## Cu1 O6 Pb1 Pt2 in Cmmm
DFT (PBEsol) results
remark: doubtful: the average over energy may be far from the value at the Fermi level itself, and can even change the other way
electronic density of states near the Fermi level (within about 0.2 eV): 0.511 states/eV per atom

## La4RhAg3 in Pmm2, -2.25% biaxial strain in the (100) plane, other dimensions held
hybrid DFT (HSE06) results
electronic density of states near the Fermi level (within about 0.2 eV): 0.635 states/eV per atom
E_strained − E_unstrained: 11.34 meV/atom
average in-plane stress (tensile positive): -3.069 GPa

## Cu5 Ni1 Pt4 in P4/mmm
LAK results
electronic density of states near the Fermi level (within about 0.2 eV): 0.801 states/eV per atom
spin polarisation near the Fermi level: -33.29 %
maximum site-projected spin moment: 0.712 μB

## In1 Ni2 in Cmcm
hybrid DFT (HSE06) results
electronic density of states near the Fermi level (within about 0.2 eV): 0.362 states/eV per atom

## Nb2 Se1 Te5 Zr1 in P3m1
HSE06+D3(BJ) results
electronic density of states near the Fermi level (within about 0.2 eV): 0.440 states/eV per atom

## Au3 Mg1 in I4/mmm, +2% uniaxial strain along [001]
DFT (PBEsol) results
electronic density of states near the Fermi level (within about 0.2 eV): 0.305 states/eV per atom
mean magnitude of the group velocity on the Fermi surface: 10.94 10⁵ m/s
E_strained − E_unstrained: 1.274 meV/atom
σ_uniaxial (tensile > 0): 1.280 GPa

## beta1-Cu3Al in Fm-3m, +0.75% biaxial strain in the (110) plane
WC results
electronic density of states near the Fermi level (within about 0.2 eV): 0.269 states/eV per atom
mean magnitude of the group velocity on the Fermi surface: 11.71 10⁵ m/s
E_strained − E_unstrained: 1.687 meV/atom
average in-plane stress (tensile positive): 2.839 GPa

## Se6 Tl1 U2 in Immm
DFT (r2SCAN) results
electronic density of states near the Fermi level (within about 0.2 eV): 0.229 states/eV per atom
spin polarisation near the Fermi level: 62.44 %
maximum site-projected spin moment: 2.018 μB

## Co5 Mo1 in Cmmm, -3% biaxial strain in the (100) plane
DFT (r2SCAN) results
electronic density of states near the Fermi level (within about 0.2 eV): 0.927 states/eV per atom
spin polarisation near the Fermi level: -31.22 %
maximum site-projected spin moment: 1.714 μB
average in-plane stress (tensile positive): -8.647 GPa

## NiAs-type vanadium(II) sulfide
DFT (LDA) results
electronic density of states near the Fermi level (within about 0.2 eV): 0.701 states/eV per atom
mean magnitude of the group velocity on the Fermi surface: 3.824 10⁵ m/s

## Fe1 Ir1 Si2 Y1 in I-4m2
hybrid DFT (HSE06) results
electronic density of states near the Fermi level (within about 0.2 eV): 0.283 states/eV per atom
Voigt–Reuss–Hill shear modulus: 111.5 GPa
VRH Young's modulus: 274.4 GPa
C11: 328.5 GPa
C12: 100.4 GPa
C13: 96.63 GPa

## Co4 Cu1 Ni1 in P-6
WC results
electronic density of states near the Fermi level (within about 0.2 eV): 0.970 states/eV per atom
spin polarisation near the Fermi level: -67.38 %
maximum site-projected spin moment: 1.683 μB